- T-phase (P42/nmc) HfO2 (001) film with 8 layers of metal ions and vacuum on both sides, indexed on a 3.6 × 3.6 × 5.2 Å cell, with 2 × (O replaced by 2 F) on each face per 25 Å² cell: one-shot HSE06 on r2SCAN+rVV10 orbitals and geometries (remark: this method missed its lab check; it may have no barrier to the lower form; only metastable; the k-mesh can miss a band edge) ionisation energy (from the bulk band edge, mean of both faces) 9.49 eV